Computed values

According to PET-MAD-S 1.6 (machine-learned potential), hexagonal LaRu3Si2 (space group P6/mmm) (biaxially strained by +1.5% in the (0001) plane) has an E_strained − E_unstrained of 1.484 meV atom⁻¹ and a mean biaxial stress (tension positive) of 0.664 GPa.

According to PBE+D3(BJ), InGa3Se3S (space group P3m1) (-1.6% biaxial strain in the (0001) plane) has an E_strained − E_unstrained of 4.610 meV atom⁻¹ and a mean biaxial stress (tension positive) of -1.750 GPa.

According to PBEsol, cubic Ba2HfO6Zr (space group Fm-3m) (biaxially strained by +0.5% in the (001) plane) has an E_strained − E_unstrained of 0.731 meV atom⁻¹ and a mean biaxial stress (tension positive) of 1.829 GPa.

At the MACE-MPA-0 (machine-learned potential) level, tetragonal Cd2SSe (space group P-4m2) (+3.6% shear, axes [100] and [001]) shows an E_strained − E_unstrained of 2.367 meV atom⁻¹ and a shear stress component of 0.750 GPa.

At the PET-OMat-S (machine-learned potential) level, ilmenite FeO3Ti (biaxially strained by +2% in the (0001) plane) shows an E_strained − E_unstrained of 8.643 meV atom⁻¹ and a mean biaxial stress (tension positive) of 6.277 GPa.

At the GFN1-xTB (tight binding) level, NbW6 (space group Fmmm) (+1% uniaxial strain along [001], other dimensions held) shows an E_strained − E_unstrained of 2.677 meV atom⁻¹ and a σ (uniaxial, tension positive) of 4.774 GPa.

According to LDA, orthorhombic HgSeTeZn (space group Pmm2) (biaxially strained by +3% in the (001) plane) has an E_strained − E_unstrained of 8.228 meV atom⁻¹ and a mean biaxial stress (tension positive) of 1.560 GPa.

According to MEAM (force field), delta-Pd2Al3 (space group P-3m1) (-3% biaxial strain in the (11-20) plane) has an E_strained − E_unstrained of 17.16 meV atom⁻¹ and a mean biaxial stress (tension positive) of -6.593 GPa.

According to r2SCAN, tetragonal BaCu2O5Y (space group P4/mmm) (biaxially strained by -2.25% in the (001) plane) (remark: doubtful) has an E_strained − E_unstrained of 15.06 meV atom⁻¹.

According to PBEsol, Ge5Si7 (space group P3m1) (+2% uniaxial strain along [1-100], other dimensions held) has an E_strained − E_unstrained of 4.311 meV atom⁻¹ and a σ (uniaxial, tension positive) of 3.180 GPa.

According to SevenNet-l3i5 (machine-learned potential), orthorhombic Al3As2Ga3P4 (space group Pmm2) (under uniaxial strain of +1% in the [010] direction) has an E_strained − E_unstrained of 0.665 meV atom⁻¹ and a σ (uniaxial, tension positive) of 0.980 GPa.

According to SevenNet-l3i5 (machine-learned potential), cubic CaO3Ta (space group Pm-3m) (under uniaxial strain of -1.5% in the [110] direction) has an E_strained − E_unstrained of 0.724 meV atom⁻¹ and a σ (uniaxial, tension positive) of -1.190 GPa.